Calculated properties

cubic Ta3MnBa4O12 (Im-3m) was studied in r²SCAN+U, where its per-atom electron population of the occupied O(2p) states equals 5.0 and its mean energy of the filled oxygen 2p states measured from the Fermi level equals -5.82 eV. Within DFT-r2SCAN, rhombohedral Ni8HfSc3 (R3m) is found to have a per-atom electron population of the occupied Sc(3d) states of 2.0, a mean energy of the filled scandium 3d states measured from the Fermi level of -2.40 eV, a per-atom electron population of the occupied Hf(5d) states of 3.2, a mean energy of the filled hafnium 5d states measured from the Fermi level of -2.75 eV, a per-atom electron population of the occupied Ni(3d) states of 8.8 and a mean energy of the filled nickel 3d states measured from the Fermi level of -2.18 eV. rhombohedral Li6PoO6 (R-3m) was studied in DFT-r2SCAN, where its per-atom electron population of the occupied Po(6p) states equals 1.3, its Po 6p-band center vs. VBM (occupied states) equals -4.19 eV, its per-atom electron population of the occupied O(2p) states equals 5.2 and its O 2p-band center vs. VBM (occupied states) equals -1.54 eV. La2Pt4In3 (Cmce) was studied in DFT-r2SCAN, where its per-atom electron population of the occupied La(5d) states equals 2.1, its mean energy of the filled lanthanum 5d states measured from the Fermi level equals -2.99 eV, its per-atom electron population of the occupied La(4f) states equals 0.2, its mean energy of the filled lanthanum 4f states measured from the Fermi level equals -2.33 eV, its per-atom electron population of the occupied Pt(5d) states equals 9.0 and its mean energy of the filled platinum 5d states measured from the Fermi level equals -3.43 eV. tetragonal Al2NiTi (P4/mmm) was studied in DFT-r2SCAN, where its per-atom electron population of the occupied Ti(3d) states equals 3.0, its mean energy of the filled titanium 3d states measured from the Fermi level equals -1.31 eV, its per-atom electron population of the occupied Ni(3d) states equals 9.0, its mean energy of the filled nickel 3d states measured from the Fermi level equals -2.34 eV, its per-atom electron population of the occupied Al(3p) states equals 2.4 and its mean energy of the filled aluminum 3p states measured from the Fermi level equals -3.70 eV. Within r²SCAN+rVV10, monoclinic Tl2TeSe2 (C2/c) is found to have a per-atom electron population of the occupied Tl(6s) states of 1.8, a Tl 6s-band center vs. VBM (occupied states) of -4.83 eV, a per-atom electron population of the occupied Tl(6p) states of 1.1, a per-atom electron population of the occupied Te(5s) states of 1.8, a Te 5s-band center vs. VBM (occupied states) of -10.46 eV and a per-atom electron population of the occupied Te(5p) states of 4.0. Within DFT-r2SCAN, orthorhombic RuLu2B6 (Pbam) is found to have a per-atom electron population of the occupied B(2p) states of 2.5 and a mean energy of the filled boron 2p states measured from the Fermi level of -4.75 eV. triclinic C32H22F2N6NiS4 (P-1) was studied in r²SCAN+rVV10, where its per-atom electron population of the occupied Ni(3d) states equals 8.8, its Ni 3d-band center vs. VBM (occupied states) equals -1.00 eV, its per-atom electron population of the occupied C(2p) states equals 2.6, its C 2p-band center vs. VBM (occupied states) equals -6.18 eV, its per-atom electron population of the occupied N(2p) states equals 3.2 and its N 2p-band center vs. VBM (occupied states) equals -5.04 eV. orthorhombic Au2PtPd5 (Pbam) was studied in DFT-r2SCAN, where its per-atom electron population of the occupied Pd(4d) states equals 9.3, its mean energy of the filled palladium 4d states measured from the Fermi level equals -2.31 eV, its per-atom electron population of the occupied Pt(5d) states equals 9.0, its mean energy of the filled platinum 5d states measured from the Fermi level equals -2.68 eV, its per-atom electron population of the occupied Au(5d) states equals 9.7 and its mean energy of the filled gold 5d states measured from the Fermi level equals -3.97 eV. tetragonal Ga2NiCoY (I-4m2) was studied in DFT-r2SCAN, where its per-atom electron population of the occupied Y(4d) states equals 2.0, its mean energy of the filled yttrium 4d states measured from the Fermi level equals -2.40 eV, its per-atom electron population of the occupied Co(3d) states equals 7.9, its mean energy of the filled cobalt 3d states measured from the Fermi level equals -1.81 eV, its per-atom electron population of the occupied Ni(3d) states equals 8.9 and its mean energy of the filled nickel 3d states measured from the Fermi level equals -1.86 eV. orthorhombic BiSn2 (Fmmm) was studied in r²SCAN+rVV10, where its per-atom electron population of the occupied Sn(5s) states equals 1.6, its mean energy of the filled tin 5s states measured from the Fermi level equals -6.83 eV, its per-atom electron population of the occupied Sn(5p) states equals 2.4, its mean energy of the filled tin 5p states measured from the Fermi level equals -3.14 eV, its per-atom electron population of the occupied Bi(6s) states equals 1.8 and its mean energy of the filled bismuth 6s states measured from the Fermi level equals -10.90 eV. Within DFT-r2SCAN, tetragonal ZnCu2Ir (I-4m2) is found to have a per-atom electron population of the occupied Ir(5d) states of 8.5, a mean energy of the filled iridium 5d states measured from the Fermi level of -2.38 eV, a per-atom electron population of the occupied Cu(3d) states of 9.8, a mean energy of the filled copper 3d states measured from the Fermi level of -2.89 eV, a per-atom electron population of the occupied Zn(3d) states of 10 and a mean energy of the filled zinc 3d states measured from the Fermi level of -7.25 eV. tetragonal Al4PdSc5 (P4/mmm) was studied in DFT-r2SCAN, where its per-atom electron population of the occupied Sc(3d) states equals 1.9, its mean energy of the filled scandium 3d states measured from the Fermi level equals -1.98 eV, its per-atom electron population of the occupied Pd(4d) states equals 9.3, its mean energy of the filled palladium 4d states measured from the Fermi level equals -3.71 eV, its per-atom electron population of the occupied Al(3p) states equals 2.4 and its mean energy of the filled aluminum 3p states measured from the Fermi level equals -2.70 eV. triclinic C24H24O2S6 (P-1) was studied in r²SCAN+rVV10, where its per-atom electron population of the occupied S(3p) states equals 3.8 and its S 3p-band center vs. VBM (occupied states) equals -4.32 eV. KAlSiO4 (P31c) was studied in DFT-r2SCAN, where its per-atom electron population of the occupied K(3p) states equals 6.0, its K 3p-band center vs. VBM (occupied states) equals -11.35 eV, its per-atom electron population of the occupied Al(3p) states equals 0.7, its Al 3p-band center vs. VBM (occupied states) equals -3.57 eV, its per-atom electron population of the occupied Si(3p) states equals 0.9 and its Si 3p-band center vs. VBM (occupied states) equals -3.99 eV. orthorhombic SnSr2O4 (Cmce) was studied in DFT-r2SCAN, where its per-atom electron population of the occupied Sn(5s) states equals 0.6, its Sn 5s-band center vs. VBM (occupied states) equals -6.17 eV, its per-atom electron population of the occupied Sn(5p) states equals 0.9, its Sn 5p-band center vs. VBM (occupied states) equals -3.37 eV, its per-atom electron population of the occupied O(2p) states equals 5.2 and its O 2p-band center vs. VBM (occupied states) equals -1.36 eV.